First-principles data

- ZrS<sub>2</sub>(0001) (P-3m1)/SrGeTeO<sub>6</sub>(0001) (P312) interface: r2SCAN+rVV10 work of interfacial separation 0.31 J m-2, shortest distance across the interface 3.06 Å, potential step due to the interface dipole 0.79 eV
- Ge(110) (Fd-3m)/InGaP<sub>2</sub>(112) (P-4m2) [zincblende (110)] interface, coincidence cell 2: r2SCAN+rVV10 work of separation (WoS) 2.15 J m-2, minimum film–substrate interatomic distance 2.36 Å, interface dipole barrier 0.14 eV
- Ni<sub>2</sub>Si(001) (Pnma)/Ni(100) (Fm-3m) interface: r2SCAN+rVV10 work of interfacial separation 4.68 J m-2, shortest distance across the interface 2.22 Å, work function of Ni<sub>2</sub>Si minus that of Ni -0.05 eV
- SrMg<sub>2</sub>Sb<sub>2</sub>(0001) (P-3m1)/SnO<sub>2</sub>(100) (P4<sub>2</sub>/mnm) interface: r2SCAN+rVV10 work of interfacial separation 1.10 J m-2, shortest distance across the interface 1.95 Å, potential step due to the interface dipole -2.03 eV
- Pb(001)/Al<sub>2</sub>O<sub>3</sub>(100) (β-gallia structure): r2SCAN+rVV10 (remark: this method failed a lab check: a work of adhesion's change between two substrates) work of separation (WoS) 0.33 J m-2, W<sub>ad</sub> (capped at 2γ_metal) 0.33 J m-2, Young's contact angle 107 °; vs lab value: Pb on Al2O3 (α): work of adhesion 0.19 J/m² ((0001) face, liquid metal, in Ar + H2, sessile drop contact angle)
- Cu(111) on NaCl(001) (rock salt structure): r2SCAN+rVV10 (remark: this method failed a lab check: a work of adhesion's change between two substrates) work of separation (WoS) 0.41 J m-2, W<sub>ad</sub> (capped at 2γ_metal) 0.41 J m-2, Young's contact angle 141 °
- Hf(0001) on B-ended ZrB2(0001) (aluminium diboride structure): r2SCAN+rVV10 work of separation (WoS) 8.25 J m-2, W<sub>ad</sub> (capped at 2γ_metal) 4.33 J m-2, Young's contact angle 0 °, interfacial spacing d 1.67 Å
- Ni(111)/O-terminated PdCoO<sub>2</sub>(0001) (delafossite structure): r2SCAN+rVV10 work of separation (WoS) 3.33 J m-2, W<sub>ad</sub> (capped at 2γ_metal) 3.33 J m-2, Young's contact angle 70 °, interfacial spacing d 1.83 Å